crystal	symmetry	case	method	remark	result
CdHgSTe	P3m1	-1.5% biaxial strain in the (0001) plane	Stillinger-Weber (force field)	-	volume 29 Å³ per atom
Hf₂ZrCr₂Si₃	Cmcm	-	DFT (PBE)	-	volume 16 Å³ per atom
Ti3Co3GeSi2	P-62m	-	RPBE	doubtful: it includes the strain energy of another functional's geometry	formation energy -0.6 eV per atom
RuIrCo	P3m1	-1.5% biaxial strain in the (0001) plane	DFT (PBEsol)	-	magnetic moment 0.0 μB per atom
CdZnGa₄O₈	F4̄3m	-2.4% uniaxial strain along [110]	DFT (PBEsol)	-	calculated band gap 1.9 eV
SnGeSi2O8	Imm2	at 5 GPa	SevenNet-0 (machine-learned potential)	-	volume 9 Å³ per atom
CoNiAl2	P4/mmm	-1.2% biaxial strain in the (100) plane	DFT-LDA	-	volume 11 Å³ per atom
BaPbZr2O6	Amm2	+1.2% biaxial strain in the (001) plane	WC	-	calculated smallest direct gap 3.195 eV
Mn₂PBr	P3m1	-	revTPSS	-	mean Fermi velocity 1.847 10⁵ m/s; largest spin moment on one atom 3.630 μB
Cd₄GeSiO₈	I4̄	-	HSE03	-	calculated band gap 2.8 eV
TiNbO₄	P2₁	-	MACE-MPA-0 (machine-learned potential)	-	volume 11 Å³ per atom
SnGe₉	Imm2	-	MS2	doubtful: it includes the strain energy of another functional's geometry	formation energy 0.0 eV per atom